Calculated properties

- Al migration along the Σ5 (310)[001] symmetric tilt grain boundary in fcc Rh: DFT (PBEsol) (remark: the same calculation in r2SCAN missed its lab check) activation enthalpy of diffusion in the [1-30] direction, including any defect formation enthalpy 2.40 eV
- P diffusion along the Σ3 (111)[1-10] symmetric tilt grain boundary in fcc Ir: DFT (PBEsol) (remark: the same calculation in r2SCAN missed its lab check) activation enthalpy of diffusion in the [1-10] direction, including any defect formation enthalpy 2.33 eV, activation enthalpy of diffusion in the [11-2] direction, including any defect formation enthalpy 2.33 eV, minimum activation energy over directions, referenced to bulk diffusion -0.25 eV, ΔQ + E_seg for the direction of lowest activation energy, with ΔQ = Qgb − Q_bulk -0.45 eV
- C diffusion along the Σ13 (31-40)[0001] symmetric tilt grain boundary in hcp Ru: DFT (PBEsol) (remark: the same calculation in r2SCAN missed its lab check) activation enthalpy of diffusion in the [0001] direction, including any defect formation enthalpy 0.89 eV, activation enthalpy of diffusion in the [5-720] direction, including any defect formation enthalpy 2.01 eV, minimum activation energy over directions, referenced to bulk diffusion -0.69 eV, ΔQ + E_seg for the direction of lowest activation energy, with ΔQ = Qgb − Q_bulk -1.99 eV
- Si diffusion along the Σ13 (510)[001] symmetric tilt grain boundary in fcc Al: DFT (r2SCAN) (remark: this method missed its lab check) activation enthalpy of diffusion in the [1-50] direction, including any defect formation enthalpy 1.49 eV